monoclinic Ga2O3, strontium dopant on a gallium site, charge 0, spin 1/2, on the Ga site with 6 O at a mean 2.00 Å, about C1 symmetry, nucleus: Sr with 7 O at 2.25 to 2.95 Å, part of the defect, 2.39 Å from the atom with the most spin by r2SCAN on HSE06 geometries (remark: a lower, rearranged state exists) -> quadrupole coupling eQVzz/h of ⁸⁷Sr 77.7 MHz, net spin on the atom (in its Voronoi cell) 0.011 electrons
hexagonal La2O3, strontium-nitrogen pair (Sr(La)–N(O)), charge +3, spin 1/2, on the O site with 4 La at a mean 2.39 Å, about C1 symmetry, nucleus: Sr with 7 O at 2.42 to 2.86 Å and 1 N at 2.66 Å, part of the defect, 2.66 Å from the atom with the most spin by PBEsol on HSE06 geometries (remark: the sign means little, as η is near 1) -> quadrupole coupling eQVzz/h of ⁸⁷Sr 26.2 MHz
antiferrodistortive SrTiO3, chromium dopant on a titanium site, charge +1, spin 1/2, about C1 symmetry, nucleus: Sr with 12 O at 2.65 to 2.95 Å, 3.31 Å from the atom with the most spin by r2SCAN on HSE06 geometries (remark: some of the distortion may be the host's own) -> quadrupole coupling eQVzz/h of ⁸⁷Sr 7.55 MHz, net spin on the atom (in its Voronoi cell) 0.001 electrons
ordered Hf0.5Zr0.5O2 (Pc), strontium-scandium pair (Sr(Hf)–Sc(Hf)), polar orthorhombic phase, Hf and Zr in alternate (001) planes, charge 0, spin 1/2, about C1 symmetry, nucleus: Sr with 8 O at 2.32 to 3.12 Å, part of the defect, 2.32 Å from the atom with the most spin by HSE06 (remark: a lower, rearranged state exists) -> quadrupole coupling eQVzz/h of ⁸⁷Sr 52.9 MHz, field-gradient asymmetry η 0.72, net spin on the atom (in its Voronoi cell) 0.022 electrons, net s spin on the atom (in its PAW sphere) 0.007 electrons, net p spin on the atom (in its PAW sphere) 0.014 electrons, net d spin on the atom (in its PAW sphere) 0.013 electrons